Calculations on Ti2Pd3Ag [P4mm, No. 99] (cell parameters taken from Hf2Pd3Ag) with r²SCAN yield a ρ × λ parallel to the c axis of 27.39 10⁻¹⁶ Ω m².
With HISS, we obtain for Ba3Mn2O5 [Immm, No. 71] (remark: not the ground state) a volume of 16.2 Å³ per atom.
Calculations on ZnLi3 [I4/mmm, No. 139] (cell parameters taken from ZnAl3) with LDA yield a near-Fermi-level density of states (DOS, window half-width ≈ 0.2 eV) of 0.382 states/eV per atom and a Fermi velocity averaged over the Fermi surface of 8.350 10⁵ m/s.
With PET-MAD-S 1.6 (machine-learned potential), we obtain for LaAg2Al2 [I4/mmm, No. 139] (biaxially strained by -0.75% in the (110) plane) (remark: doubtful: it relaxed to a cell whose proportions differ from the given one's by over 8%) a volume of 21.0 Å³ per atom.
With GGA-PBEsol, we obtain for Al2In2PAsSb2 [Fmm2, No. 42] a volume of 27.7 Å³ per atom.
With GGA-PBEsol, we obtain for ZrNiCuAl [F-43m, No. 216] (biaxially strained by -0.75% in the (001) plane) a volume of 14.2 Å³ per atom.
Calculations on Tl2SCl6 [Fm-3m, No. 225] with r²SCAN yield a volume of 25.8 Å³ per atom.
Calculations on ordered CdS0.4Se0.6 [R-3m, No. 166] with HSE yield a volume of 21.9 Å³ per atom.
With HSE, we obtain for NiAs-type niobium monosulfide [P63/mmc, No. 194] a near-Fermi-level density of states (DOS, window half-width ≈ 0.4 eV) of 0.499 states/eV per atom.
Calculations on BaB2ZrS3O3 [P1, No. 1] with GGA-PBEsol yield a low-frequency dielectric constant of 12.2.
With TM, we obtain for Nb2Ta [C2/m] a volume of 17.8 Å³ per atom.
With LDA, we obtain for ordered IrIn0.2Al0.8 [P4/mmm, No. 123] a near-Fermi-level density of states (DOS, window half-width ≈ 0.2 eV) of 0.243 states/eV per atom.